DFT results

| formula | symmetry | case | lab value | functional | elastic Debye temperature [K] |
|---|---|---|---|---|---|
| YIrP | P$\bar{6}$m2 | - | - | vdW-DF2 | 251.2 |
| InAl$_2$Ga$_2$Sb$_3$As$_2$ | Cm | - | - | SevenNet-l3i5 (machine-learned potential) | 225.6 |
| Hf$_3$Co$_4$Ge$_4$ | Immm | - | - | DFT (PBEsol) | 400.7 |
| Ag7Mg | Fmmm | - | - | DFT (r2SCAN) | 224.4 |
| SrLi$_2$Pt | Cmcm | - | - | DFT (PBEsol) | 202.9 |
| FePd$_5$Sb | P4/mmm | - | - | DFT (PBEsol) | 331.4 |
| BaLuTe$_2$Br | P4/mmm | - | - | DFT-LDA | 193.1 |
| Ti-Zn-Cd compound TiZnCd₂ | P4/mmm | on the lattice of TiZnIn2 | - | DFT (PBEsol) | 259.4 |
| Li6AsSb | P-6m2 | - | - | DFT-LDA | 401.7 |
| hcp Al | P63/mmc | - | Al (fcc, Fm-3m): Debye temperature = 390 K (298 K) | DFT (PBEsol) | 385.3 |
| MgLa$_3$S | Pmmm | - | - | DFT (PBEsol) | 189.3 |
| HfTiAg | P4/nmm | - | - | MACE-MPA-0 (machine-learned potential) | 279.3 |